DFT results

The Sn_Mo defect in gamma-MoC (space group P6̄m2) (1 out of 18) was studied in DFT-PBEsol, where its substitution energy equals 5.24 eV.
The Cd_Al defect (next to 3 Ag and 9 Al) in AlAg (space group R3̄m) (1 out of 16) was studied in DFT-PBEsol, where its substitution energy equals 0.50 eV.
The Y_K defect (site 1 of 2) in PbTa₂K₃O₉ (space group P3̄m1) (1 out of 6) was studied in r²SCAN-L (remark: doubtful: it includes the strain energy of another functional's geometry), where its substitution energy equals -6.84 eV.
The Pt_Rh defect in Ag₂RhSr₅ (space group P1̄) (1 out of 4) was studied in PET-OMAD-S (machine-learned potential), where its substitution energy equals -1.43 eV.
Within mBEEF, the Cd_Ca defect (6-fold site) in Ir₃Ca₅O₁₂ (space group P6̄2m) (1 out of 10) (remark: doubtful: it includes the strain energy of another functional's geometry) is found to have a substitution energy of 4.72 eV.
Within r²SCAN+SOC, the Au_Zn defect in Zn₂Ag₅Ca₂ (space group P4/mmm) (1 out of 8) (remark: doubtful: it includes the strain energy of another functional's geometry) is found to have a substitution energy of -0.56 eV.
Within DFT-r2SCAN, Pb substituting for Mo in TaW6Mo (space group Cmmm) (1 in 4) is found to have a substitution energy of 3.56 eV.
The Zr_Hf defect in ordered Hf₀.₅Ti₀.₅SiO₄ (space group Pm) (1 out of 4) was studied in SG4 (remark: doubtful: it includes the strain energy of another functional's geometry), where its substitution energy equals 0.54 eV.
Within DFT-PBEsol, In substituting for Al (next to 3 As and 1 Sb) in Ga2Al3As2Sb3 (space group R3m) (1 in 12) is found to have a substitution energy of 0.19 eV.
Within DFT-r2SCAN, the S_Se defect (site 4 of 4) in SnPbSe₂ (space group P2/m) (1 out of 16) (remark: doubtful: it includes the strain energy of another functional's geometry) is found to have a substitution energy of 0.00 eV.
Within DFT-PBEsol, the Br_O defect (5-fold site) in Ir₂Ba₄O₉ (space group P3̄m1) (1 out of 18) is found to have a substitution energy of 1.16 eV.
Within r²SCAN+SOC, Si substituting for Ga in Sc3GaN4 (space group C2/m) (1 in 4) is found to have a substitution energy of -0.01 eV.
Within r²SCAN+SOC, the I_S defect (site 1 of 2) in Sn₄AsSeS₂ (space group P2/m) (1 out of 8) is found to have a substitution energy of 0.61 eV.
The Ga_Zn defect (next to 6 Ag and 4 Zn) in Zn₅Ag₇Sr (space group C2) (1 out of 10) was studied in vdW-DF (remark: doubtful: it includes the strain energy of another functional's geometry), where its substitution energy equals 0.18 eV.
The In_Mg defect in Au₂YMg (space group P6₃/mmc) (1 out of 8) was studied in DFT-HSE06, where its substitution energy equals 0.08 eV.
The Ti_V defect (site 2 of 2) in ordered VW₀.₅Mo₀.₅Si₄ (space group P2/m) (1 out of 4) was studied in DFT-PBEsol, where its substitution energy equals 0.05 eV.
The Zr_Al defect in Al₁₂W (space group Im3̄) (1 out of 24) was studied in PET-OMAD-S (machine-learned potential), where its substitution energy equals -0.29 eV.
Within DFT-HSE06, Ga substituting for In in Sc10In3Te3 (space group P-62m) (1 in 6) is found to have a substitution energy of -0.45 eV.
Within PET-MAD-S 1.6 (machine-learned potential), the Nb_Zr defect (13-fold site) in ZnZr₆N (space group P1̄) (1 out of 18) is found to have a substitution energy of 0.54 eV.
The As_Te defect (site 1 of 2) in LaCsTe₂ (space group R3m) (1 out of 14) was studied in DFT-PBEsol, where its substitution energy equals 2.14 eV.
Within DFT-PBEsol, the Mo_Ru defect in pyrochlore Ru₂Lu₂O₇ (1 out of 8) is found to have a substitution energy of -2.93 eV.
The Zn_Ga defect in GaTlF₆ (space group R3̄) (1 out of 4) was studied in PBEsol+D3(BJ) (remark: doubtful: it includes the strain energy of another functional's geometry), where its substitution energy equals 4.24 eV.
N substituting for B in Pd2B (space group Pnnm) (1 in 8) was studied in DFT-PBEsol, where its substitution energy equals 2.22 eV.
Within TM, the Ta_Ti defect in SnZnTi₂ (space group I4/mmm) (1 out of 18) (remark: doubtful: it includes the strain energy of another functional's geometry) is found to have a substitution energy of 0.68 eV.
The S_Se defect (3-fold site) in Sb₃Se₄ (space group R3̄m) (1 out of 16) was studied in BEEF-vdW, where its substitution energy equals 0.03 eV.
Within r²SCAN+SOC, the Ge_B defect in Al₃B₂As₅ (space group I4̄m2) (1 out of 10) (remark: doubtful: it includes the strain energy of another functional's geometry) is found to have a substitution energy of 0.09 eV.
Within DFT-r2SCAN, the Cu_W defect in scheelite-type WBaO₄ (space group I4₁/a) (1 out of 4) (remark: doubtful) is found to have a substitution energy of 13.10 eV.
The Ba_Sr defect (site 2 of 2) in Cu₂Sr₅O₈ (space group I4/mmm) (1 out of 15) was studied in DFT-r2SCAN, where its substitution energy equals 0.67 eV.
Mn substituting for Fe in Ba3NbFe2O9 (space group P-3m1) (1 in 4) was studied in DFT-r2SCAN, where its substitution energy equals -1.88 eV.
Within r²SCAN+SOC, the Sb_Sn defect (site 4 of 4) in Sn₄Cu₃Ag₉ (space group Pm) (1 out of 8) (remark: doubtful: it includes the strain energy of another functional's geometry) is found to have a substitution energy of 0.10 eV.
The Zr_Ti defect (8-fold site) in NiTi₅Sb₃ (space group P6₃/mcm) (1 out of 20) was studied in SevenNet-0 (machine-learned potential), where its substitution energy equals -0.05 eV.
The Mn_Cu defect (5-fold site) in Cu₃AgSr₂P₄ (space group C222) (1 out of 9) was studied in BEEF-vdW, where its substitution energy equals -0.76 eV.